Within DFT (r2SCAN), an O atom (bonded to 1 In and 2 Zn; 3.03 Å from the defect) at interstitial H (charge +1; as a hydroxyl; nearest metals Zn at 2.3 Å, Zn at 2.3 Å, Zn at 2.6 Å, Zn at 2.9 Å and In at 3.0 Å) in amorphous ternary oxide containing indium and zinc in a mole ratio of 1 to 1 (remark: such values missed their lab check; a learned potential made the glass) is found to have a quadrupole coupling C_Q of ¹⁷O of 3.41 MHz and a field-gradient asymmetry η of 0.44.